Simulation summary

FeRhSi (P-62m) was studied in rev-vdW-DF2, where its mean density of states in a window of roughly ±0.4 eV centred on E_F equals 0.821 states/eV per atom, its near-E_F spin polarization equals -52.57 % and its largest atomic spin magnetic moment equals 2.494 Bohr magnetons.
InCuO₂(112̄0) surface (P3m1, #156) (6.9-Å-thick slab) was studied in DFT (PBEsol), where its CBM depth below vacuum equals 4.69 eV.
Within DFT (PBEsol), AlInO₃ (P6₃/mmc, #194) is found to have a formation enthalpy of -2.34 eV atom⁻¹.
Within MACE-MPA-0 (machine-learned potential), Ga₂AlLi₃S₃Se₃ (Cm, #8) is found to have a formation enthalpy of -0.91 eV atom⁻¹.